Simulation summary

NbVFe<sub>2</sub> (P4/mmm), (110)-oriented surface, 7.9 Å slab by DFT-PBEsol (remark: doubtful) -> calculated electronic band gap 0.00 eV
LuPb<sub>2</sub> (I4/mmm), (100)-oriented surface, 5.8 Å slab by MS0 -> calculated electronic band gap 0.00 eV
TiCoPtGa, slab cut parallel to the (100) plane, ~10 Å thick by HISS -> calculated electronic band gap 0.00 eV
zirconium chloride (ZrCl<sub>4</sub>) (P2/c) by rev-vdW-DF2 -> calculated electronic band gap 3.47 eV